1. MoS3 in Imma, no. 74, -2% biaxial strain parallel to (001): DFT-PBEsol (remark: without LO-TO splitting) highest phonon wavenumber at q = 0 (without LO–TO splitting) 470 cm-1
2. Na2BiInTe4 in P2/m, no. 10: DFT (r2SCAN) (remark: without LO-TO splitting) highest phonon wavenumber at q = 0 (without LO–TO splitting) 156 cm-1
3. Mg2SeTe in P4/mmm: DFT (r2SCAN) (remark: without LO-TO splitting) highest phonon wavenumber at q = 0 (without LO–TO splitting) 241 cm-1
4. rhombohedral Bi in R-3m, no. 166, ε = +3% along [1-100], all other strain components zero: hybrid DFT (HSE06) (remark: without LO-TO splitting) highest phonon wavenumber at q = 0 (without LO–TO splitting) 113 cm-1; vs lab value: unstrained Bi (rhombohedral, R-3m): highest zone-centre phonon 100 cm⁻¹ (inelastic neutron scattering)
5. ZrSn2Te6 in P-31m, no. 162: rVV10 (remark: without LO-TO splitting) highest phonon wavenumber at q = 0 (without LO–TO splitting) 170 cm-1
6. Mo6PtCu in Pm-3, no. 200: EAM (force field) (remark: without LO-TO splitting) highest phonon wavenumber at q = 0 (without LO–TO splitting) 346 cm-1
7. Ca2Au2PSb in P3m1, at 4 GPa: hybrid DFT (HSE06) (remark: without LO-TO splitting) highest phonon wavenumber at q = 0 (without LO–TO splitting) 246 cm-1
8. Sc2AuAl in P4/mmm, no. 123: DFT (r2SCAN) (remark: without LO-TO splitting) highest phonon wavenumber at q = 0 (without LO–TO splitting) 270 cm-1